Simulation summary

- Mg4Co in C2/c, (001) surface, 7.8 Å film: DFT (LDA) computed bandgap energy 0.00 eV
- tetragonal Ag2MgSiTe4 (100) in I-42m, d_slab = 15.7 Å: DFT-HSE06 ionization energy 6.03 eV
- Ti3Zn2Ga in P4/mmm, (110) surface, 7.9 Å film: r²SCAN+D3(BJ)+SOC work function 4.04 eV
- MgZnS2 in I-42d, (110) surface, 7.8 Å film: DFT-r2SCAN ionization energy 6.54 eV